| Formula | Space group | Method | Compression modulus [GPa] |
|---|---|---|---|
| Sc3NiAl2C | Fd-3m | DFT-r2SCAN | 122 |
| ScPd4Au3 | No. 139 | DFT-r2SCAN | 160 |